rev-vdW-DF2 run on Si(100)-(2×1), with one H on each dimer atom, band of the antisymmetric C-H stretch of CH3 bonded to C (2 modes per cell) at the reacting site after the step Si-H* + Hf(NEtMe)4 → Si-NEtMe* + HfH(NEtMe)3, 1.2 nm² cell (remark: not checked against measurements; the product may have lower forms) finished: infrared intensity (per cell, field normal to the surface) = 10 km/mol
GGA-PBEsol run on β-Si3N4(0001) with 6.0 NH2 and 6.0 NH per nm², band of the N-H stretch of weakly hydrogen-bonded NH bonded to two Si (2 modes per cell) at the reacting site before the step N-H* + B2H6 → N-B2H5* + H2, 1.5 nm² cell (remark: not checked against measurements; rough, from few k-points) finished: infrared intensity (per cell, summed over both in-plane directions) = 850 km/mol
GGA-PBEsol run on hydroxylated α-Al2O3(0001), with 15.3 bridging OH per nm², band of the scissor of CH2 bonded to C and Ru (one mode per cell) at the reacting site after the step Ru(dmbd)(CO)3 → Ru(dmbd)(CO)2* + CO (dmbd = 2,3-dimethylbutadiene), 1.4 nm² cell (remark: not checked against measurements; the product may have lower forms) finished: infrared intensity (per cell, field normal to the surface) = 6.6 km/mol
GGA-PBEsol run on a-SiO₂ with 4.1 surface OH sites per nm², band of the bend of OH bonded to Si (mixed with the Si-O stretch of OH bonded to Si; O-C stretch of CH3 bonded to O; 2 modes per cell) at the reacting site after the step O-H* + Si(nPr)(OMe)3 → O-Si(nPr)(OMe)2* + MeOH, A_cell = 1.5 nm² (remark: not checked against measurements; one small patch, and a learned potential made the glass; another conformer than in r2SCAN+rVV10; the product may have lower forms) finished: infrared intensity (per cell, field normal to the surface) = 37 km/mol
GGA-PBEsol run on bare Ir(111), band of the symmetric Ir-N stretch of N bonded to two C and two Ir (mixed with the skeletal bend at Si bonded to three C and Ir; one mode per cell) at the reacting site before the step SiMe3* → SiMe2* + Me* (earlier: SiMe3(NMe2) dissociates at its bond to NMe2), 1.0 nm² cell (remark: not checked against measurements) finished: infrared intensity (per cell, field normal to the surface) = 1.0 km/mol
GGA-PBEsol run on zinc-blende ZnS(110) with 1 ML of H₂S (one per surface Zn), one-third dissociated into SH and H, band of the S-H stretch of weakly hydrogen-bonded SH2 bonded to Zn (the 2nd highest in wavenumber of 4 such; one mode per cell), A_cell = 1.2 nm² (remark: not checked against measurements; rough, from few k-points) finished: infrared intensity (per cell, summed over both in-plane directions) = 540 km/mol
rev-vdW-DF2 run on adsorbate-free Ru(0001), band of the antisymmetric deformation of CH3 bonded to C (2 modes per cell) at the reacting site before the step Et* + H* → C2H6 (earlier: C2H6 dissociates at a bond to H), A_cell = 1.0 nm² (remark: not checked against measurements) finished: infrared intensity (per cell, field normal to the surface) = 0.6 km/mol
rev-vdW-DF2 run on a-InGaZnO₄ with 6.9 surface OH sites per nm², band of the Ga-O stretch of OH bonded to Ga (the higher in wavenumber of 2 such; one mode per cell) at the reacting site before the step O-H* + MoO2Cl2 → O-MoO2Cl* + HCl, A_cell = 1.2 nm² (remark: not checked against measurements; one small patch, and a learned potential made the glass) finished: infrared intensity (per cell, field normal to the surface) = 24 km/mol
rev-vdW-DF2 run on H-terminated Ge(111) (one H per surface Ge atom), band of the skeletal bend at Mo bonded to Cl, Ge and two O (one mode per cell) at the reacting site after the step Ge-H* + MoO2Cl2 → Ge-MoO2Cl* + HCl, A_cell = 1.2 nm² (remark: not checked against measurements; the product may have lower forms) finished: infrared intensity (per cell, field normal to the surface) = 0.9 km/mol
GGA-PBEsol run on hydroxylated (001) surface of monoclinic HfO₂ with 7.6 bridging OH groups per nm², band of the antisymmetric Hf-O stretch of O bonded to three Hf (mixed with the antisymmetric Hf-O stretch of O bonded to two Hf; the highest in wavenumber of 3 such; one mode per cell) at the reacting site after the step O-H* + (O)2HfCl2* → (O)3HfCl* + HCl (earlier: HfCl4 binds at O-H and loses Cl as HCl, then the grafted group loses Cl as HCl to another O-H; one surface proton had also moved), A_cell = 1.1 nm² (remark: not checked against measurements; the product may have lower forms) finished: infrared intensity (per cell, field normal to the surface) = 110 km/mol
r²SCAN+rVV10 run on adsorbate-free Mo(110), band of the antisymmetric C-H stretch of CH3 bonded to Ga and Mo (one mode per cell) at the reacting site after the step GaMe3 → GaMe2* + Me*, A_cell = 1.1 nm² (remark: not checked against measurements; the product may have lower forms) finished: infrared intensity (per cell, field normal to the surface) = 0.1 km/mol